DFT results

MgK2Te2 in Ibam by DFT-r2SCAN => magnetic moment 0.00 μ_B/atom
PdTb16P15 in Im-3m by DFT-r2SCAN (remark: 4f moments left out) => magnetic moment 0.00 μ_B/atom
HfCl in R-3m by DFT-r2SCAN => magnetic moment 0.00 μ_B/atom
farringtonite (Mg3P2O8) by DFT-HSE06 => magnetic moment 0.00 μ_B/atom
Heusler Co2FeGe in Fm-3m by DFT-r2SCAN => magnetic moment 1.50 μ_B/atom [experiment: saturation moment per atom 1.43 μB (L2_1)]
Li5As4 in C2/m by DFT-PBEsol => magnetic moment 0.00 μ_B/atom
Y2Dy3Se7 in C2/m by DFT-r2SCAN (remark: 4f moments left out) => magnetic moment 0.00 μ_B/atom
AgIrLu2 in Fm-3m by r2SCAN+rVV10 => magnetic moment 0.00 μ_B/atom
Hg2TeO5 in C2/c by DFT-r2SCAN => magnetic moment 0.00 μ_B/atom
Ta4SiC2 in Cmcm by DFT-r2SCAN => magnetic moment 0.00 μ_B/atom
CsMn4S8 in R-3m by DFT-r2SCAN (remark: the magnetic order is undecided) => magnetic moment 0.40 μ_B/atom
NaCa2GeO4F in Pnma by DFT-HSE06 => magnetic moment 0.00 μ_B/atom
SnAg2Ba2 in C2/c by DFT-r2SCAN => magnetic moment 0.00 μ_B/atom
NiUAs2 in P4/nmm by DFT-r2SCAN => magnetic moment 0.00 μ_B/atom
Bi3LaTe6 in R3m by DFT-r2SCAN => magnetic moment 0.00 μ_B/atom
AuBa8Sb5 in I-4 by r2SCAN+rVV10 => magnetic moment 0.00 μ_B/atom
YW15C16 in Fmm2 by DFT-r2SCAN => magnetic moment 0.00 μ_B/atom
Mo3Ti in Immm by DFT-r2SCAN => magnetic moment 0.00 μ_B/atom
Hf3ScSi4 in Pmm2 by DFT-r2SCAN => magnetic moment 0.00 μ_B/atom
TlIn3Se4 in I422 by DFT-r2SCAN => magnetic moment 0.00 μ_B/atom
MoHf5Sr24O36 in P-3 by r2SCAN0 (remark: the magnetic order is undecided) => magnetic moment 0.03 μ_B/atom
Mg2BiNa3O6 in C2/m by DFT-r2SCAN => magnetic moment 0.00 μ_B/atom
SnAuLi2 in F-43m by DFT-r2SCAN => magnetic moment 0.00 μ_B/atom
InSb3Te6 in R3m by HSE06+D3 => magnetic moment 0.00 μ_B/atom
perovskite NbCaO3 by DFT-r2SCAN => magnetic moment 0.00 μ_B/atom
MnIn8V7O32 in Fmm2 by DFT-r2SCAN (remark: the magnetic order is undecided) => magnetic moment 0.04 μ_B/atom
Sn4CdPb11Te16 in Cm by HSEsol => magnetic moment 0.00 μ_B/atom
PdSbAs in P213 by r2SCAN+rVV10 => magnetic moment 0.00 μ_B/atom
Ir3NiB3 in R-3 by DFT-r2SCAN => magnetic moment 0.00 μ_B/atom
V3Te4 in C2/m by DFT-r2SCAN (remark: the magnetic order is undecided) => magnetic moment 1.00 μ_B/atom
SnSe2S in P21/m by r2SCAN+rVV10 => magnetic moment 0.00 μ_B/atom
Sn5SbTe4 in I4/m by r2SCAN+rVV10 => magnetic moment 0.00 μ_B/atom